Simulation summary

hybrid DFT (HSE06) gives cubic AlAuCu<sub>2</sub> (F-43m, no. 216) a calculated band gap of 0.00 eV.

hybrid DFT (HSE06) predicts that Sc4PdPt2Ga (R-3m) has a calculated band gap of 0.00 eV.

rVV10 predicts that C48H20Cl4 (P-1) (at 4 GPa) (remark: doubtful: the cell isn't fully relaxed) has a calculated band gap of 1.64 eV.

hybrid DFT (HSE06) predicts that monteponite (CdO) ((110) biaxial strain, ε = -1%) has a calculated band gap of 0.88 eV. When unstrained CdO (rocksalt, Fm-3m) is measured, the band gap is 0.84 eV (300 K, indirect).

hybrid DFT (HSE06) predicts that orthorhombic C<sub>5</sub>Nb<sub>2</sub>Ta<sub>3</sub> (Immm, no. 71) ((010) biaxial strain, ε = +2.25%) has a calculated band gap of 0.00 eV.

hybrid DFT (HSE06) predicts that orthorhombic Co<sub>5</sub>MoRuW (Amm2, no. 38) has a calculated band gap of 0.00 eV.

hybrid DFT (HSE06) predicts that orthorhombic BeSe<sub>2</sub> (Pnnm, no. 58) has a calculated band gap of 1.14 eV.

hybrid DFT (HSE06) predicts that CdKS₄SnTl (#23) has a calculated band gap of 3.28 eV.

hybrid DFT (HSE06) gives Hg2Mg3S4Se (I-4m2) a calculated band gap of 2.39 eV.

DFT (r2SCAN) predicts that tetragonal Pd<sub>4</sub>Ta (I4/m, no. 87) (at the lattice parameters of TaNi<sub>4</sub>) has a calculated band gap of 0.00 eV.

SCAN+rVV10 gives MgCN2 (R-3m) (-1.5% biaxial strain in the (11-20) plane, other dimensions held) a calculated band gap of 4.43 eV.

hybrid DFT (HSE06) gives monoclinic RbSc<sub>5</sub>Se<sub>4</sub>Te<sub>4</sub> (Cm, no. 8) ((001) biaxial strain, ε = +3.6%) a calculated band gap of 1.59 eV.

hybrid DFT (HSE06) predicts that Ag3P11 (Cm) (+1% biaxial strain in the (100) plane) has a calculated band gap of 1.55 eV.

hybrid DFT (HSE06) gives rock-salt InSb (under 1 GPa) a calculated band gap of 0.00 eV. As measured, InSb (F-43m) at ambient pressure has a band gap of 0.17 eV (298 K).

HSE06+D3(BJ) gives AgAuBr4 (C2/m) a calculated band gap of 1.02 eV.

vdW-DF3-opt2 gives tetragonal AsGeTa (P4/nmm, no. 129) a calculated band gap of 0.00 eV.